At the r2SCAN+rVV10 level, the ligand transfer Cl* + SiI(CH3)3 → I* + SiCl(CH3)3, which hands I to a top Mg atom (originally bonded to 5 Cl) on MgCl2(10-14) surface (lateral cell area of 1.56 nm²) shows a Bader charge of the reacting Mg at the TS of 1.73 e, a Bader charge of the reacting Cl at the TS of -0.81 e, a Bader charge of the reacting Si at the TS of 2.73 e and a Bader charge of the reacting I at the TS of -0.69 e.
According to r2SCAN+rVV10, the ligand transfer F* + SiCl(CH3)3 → Cl* + SiF(CH3)3, which hands Cl to a top Mg atom (originally bonded to 5 F) on MgF2(110) surface (lateral cell area of 1.58 nm²) has a Bader charge of the reacting Mg at the TS of 1.79 e, a Bader charge of the reacting F at the TS of -0.89 e, a Bader charge of the reacting Si at the TS of 2.90 e and a Bader charge of the reacting Cl at the TS of -0.78 e.